First-principles data

Formula  Space group  Case  Functional  Remark  Result
Ni2AgSn  -  (100) film, about 9 Å thick ({0001} on the underlying hexagonal axes)  HSE06  -  electronic DOS in a window of about ±0.2 eV centered on the Fermi energy 0.441 states/eV per atom
LaYAuZn  P4mm  -  vdW-DF-C09  -  electronic DOS in a window of about ±0.2 eV centered on the Fermi energy 0.894 states/eV per atom; mean Fermi speed 3.014 10⁵ m/s
Mo1 Ti1 V2(110) surface  F-43m  6.5 Å film  r2SCAN  -  electronic DOS in a window of about ±0.2 eV centered on the Fermi energy 1.406 states/eV per atom
C1 V3(100) surface  Pmmn  6.2 Å film  PBEsol  -  electronic DOS in a window of about ±0.2 eV centered on the Fermi energy 1.111 states/eV per atom; spin polarisation near the Fermi level -26.54 %; highest spin moment of any atom 0.653 μ_B
As1 Np1(001) surface  Fm-3m  11.4 Å film  PBEsol  -  electronic DOS in a window of about ±0.2 eV centered on the Fermi energy 3.706 states/eV per atom; spin polarisation near the Fermi level 93.12 %; highest spin moment of any atom 3.397 μ_B
Nb2 Pt1(101) surface  I4/mcm  6.0 Å film  PBEsol  -  electronic DOS in a window of about ±0.2 eV centered on the Fermi energy 1.114 states/eV per atom
Fe1 Ga1 Mn1(110) surface  I4mm  5.5 Å film  HSE06  -  electronic DOS in a window of about ±0.2 eV centered on the Fermi energy 0.325 states/eV per atom; spin polarisation near the Fermi level -11.50 %; highest spin moment of any atom 3.824 μ_B
Ir2 Ta1(010) surface  Cmmm  6.0 Å film  SCAN+rVV10  -  electronic DOS in a window of about ±0.2 eV centered on the Fermi energy 1.014 states/eV per atom
Ga2 Ni5 Sb1(100) surface  I4/mmm  9.3 Å film  PBEsol  doubtful: the average over energy may be far from the value at the Fermi level itself, and can even change the other way  electronic DOS in a window of about ±0.2 eV centered on the Fermi energy 0.627 states/eV per atom
Ti4CoAg  P4/mmm  -  PBEsol  -  electronic DOS in a window of about ±0.2 eV centered on the Fermi energy 0.670 states/eV per atom; spin polarisation near the Fermi level -0.11 %; G_H 61.95 GPa; Young's modulus (Voigt–Reuss–Hill average) 162.0 GPa; C11 236.9 GPa; C12 77.70 GPa
SrZrPd2  P4/mmm  (110) surface, 7.2 Å film  r2SCAN  doubtful  electronic DOS in a window of about ±0.2 eV centered on the Fermi energy 0.639 states/eV per atom
Hf1 Ni1 P1(010) surface  Pnma  5.5 Å film  r2SCAN  -  electronic DOS in a window of about ±0.2 eV centered on the Fermi energy 0.683 states/eV per atom
Co1 Fe1 Mn1 V1  F-43m  -  AM05  doubtful  electronic DOS in a window of about ±0.2 eV centered on the Fermi energy 0.504 states/eV per atom; mean Fermi speed 2.471 10⁵ m/s; spin polarisation near the Fermi level -12.20 %; highest spin moment of any atom 2.239 μ_B
Ga4 Ir3 Pt1  P4/mmm  -  r2SCAN  -  electronic DOS in a window of about ±0.2 eV centered on the Fermi energy 0.211 states/eV per atom
Cu2 Ga1 La2(101) surface  P4/mbm  7.0 Å film  HSE06  -  electronic DOS in a window of about ±0.2 eV centered on the Fermi energy 0.561 states/eV per atom
Ge1 Si1 Ti1(010) surface  Fdd2  4.3 Å film  WC  -  electronic DOS in a window of about ±0.2 eV centered on the Fermi energy 0.762 states/eV per atom
Nb2 Si2 Ti1  P4/mbm  -  LDA  -  electronic DOS in a window of about ±0.2 eV centered on the Fermi energy 0.300 states/eV per atom
Ag7 Cu3(110) surface  P4mm  8.0 Å film  HSE06  doubtful  electronic DOS in a window of about ±0.2 eV centered on the Fermi energy 0.206 states/eV per atom
Ag2 Mg6 Rh1(0001) surface  P-3m1  8.7 Å film  r2SCAN+SOC  doubtful  electronic DOS in a window of about ±0.2 eV centered on the Fermi energy 0.472 states/eV per atom
Ag6 Al1  -  (101) thin film, about 9 Å thick ({771} on the underlying cubic axes), with Zn for the outermost Ag  PBEsol  -  electronic DOS in a window of about ±0.2 eV centered on the Fermi energy 0.322 states/eV per atom
Ir1 Mo1(110) surface  P4/mmm  9.7 Å film  HSE06  -  electronic DOS in a window of about ±0.2 eV centered on the Fermi energy 0.661 states/eV per atom
Se4 Te1 V1  C2/m  two-dimensional crystal, 2 layers  LDA  -  electronic DOS in a window of about ±0.2 eV centered on the Fermi energy 0.495 states/eV per atom; spin polarisation near the Fermi level 89.16 %; highest spin moment of any atom 1.174 μ_B
IrNi5  P-62m  (10-10) surface, 3.8 Å film  LDA  -  electronic DOS in a window of about ±0.2 eV centered on the Fermi energy 1.952 states/eV per atom; spin polarisation near the Fermi level -39.62 %; highest spin moment of any atom 0.770 μ_B
AgSn  I4/m  (101) surface, 8.9 Å film  r2SCAN+D3(BJ)  -  electronic DOS in a window of about ±0.2 eV centered on the Fermi energy 0.365 states/eV per atom